Calculated properties

| formula | symmetry | system | method | remark | result |
|---|---|---|---|---|---|
| WPd3 | I4/mmm | at 5 GPa | DFT-LDA | - | density of states within about 0.2 eV of the Fermi level 0.655 states/eV per atom; mean Fermi velocity 3.947 10⁵ m/s |
| AuCa<sub>4</sub>Ga | P4/mmm | on the lattice of Sr4AuGa | DFT (PBEsol) | - | density of states within about 0.2 eV of the Fermi level 0.757 states/eV per atom; Drude plasma energy (mean over directions) 3.644 eV; Drude plasma energy (in the basal plane) 3.847 eV; Drude plasma energy (along c) 3.199 eV; resistivity times mean free path, ρλ (mean over directions) 21.39 10⁻¹⁶ Ω m²; resistivity times mean free path, ρλ (in the basal plane) 18.89 10⁻¹⁶ Ω m² |
| Sb2Se | P4/nmm | - | rev-vdW-DF2 | - | density of states within about 0.2 eV of the Fermi level 0.520 states/eV per atom |
| AlBaCdPt<sub>2</sub> | I-4m2 | on the lattice of BaCdPt2In | OFR2 | - | density of states within about 0.2 eV of the Fermi level 0.475 states/eV per atom |
| Sc<sub>3</sub>YZn<sub>4</sub> | P4/mmm | - | HSE06 hybrid DFT | - | density of states within about 0.2 eV of the Fermi level 0.591 states/eV per atom |
| AlAs<sub>2</sub>B<sub>3</sub>P<sub>2</sub> | P3m1 | -2% biaxial strain in the (0001) plane | DFT (PBEsol) | - | density of states within about 0.2 eV of the Fermi level 0.295 states/eV per atom; energy relative to the unstrained cell 4.774 meV/atom; mean in-plane stress, positive in tension -3.377 GPa |
| Ga3AlPBi3 | Amm2 | - | TASK | - | density of states within about 0.2 eV of the Fermi level 0.035 states/eV per atom |
| fcc copper | - | +5.4% shear strain between [001] and [110] | HSEsol | - | density of states within about 0.2 eV of the Fermi level 0.223 states/eV per atom; mean Fermi velocity 14.51 10⁵ m/s; shear stress 3.859 GPa |
| Li<sub>5</sub>Pd | P-62m | on the lattice of Mg5Pd | HSE03 | - | density of states within about 0.2 eV of the Fermi level 0.338 states/eV per atom |
| PtRhRu<sub>2</sub> | P2/m | - | DFT (PBEsol) | doubtful: the average over energy may be far from the value at the Fermi level itself, and can even change the other way | density of states within about 0.2 eV of the Fermi level 1.200 states/eV per atom |
| AsCa<sub>4</sub>Cd | P4/mmm | - | r2SCAN+D3(BJ) | - | density of states within about 0.2 eV of the Fermi level 0.414 states/eV per atom |
| GeHf<sub>2</sub>N | P6<sub>3</sub>/mmc | -1.2% biaxial strain in the (0001) plane | DFT (PBEsol) | - | density of states within about 0.2 eV of the Fermi level 0.337 states/eV per atom; energy relative to the unstrained cell 2.914 meV/atom; mean in-plane stress, positive in tension -2.802 GPa |
| Ag<sub>2</sub>AlSr<sub>2</sub> | Immm | - | TM | - | density of states within about 0.2 eV of the Fermi level 0.545 states/eV per atom |
| S<sub>2</sub>SeTe<sub>2</sub>Zn<sub>5</sub> | C2/m | - | HSE06 hybrid DFT | - | density of states within about 0.2 eV of the Fermi level 0.078 states/eV per atom |
| CoBiS | Pmn21 | - | r2SCAN meta-GGA | - | density of states within about 0.2 eV of the Fermi level 0.283 states/eV per atom |
| AgBaPdSr | Amm2 | +2% biaxial strain in the (001) plane, other dimensions held | MS1 | - | density of states within about 0.2 eV of the Fermi level 0.524 states/eV per atom; mean Fermi velocity 4.778 10⁵ m/s; energy relative to the unstrained cell 4.878 meV/atom; mean in-plane stress, positive in tension 1.259 GPa |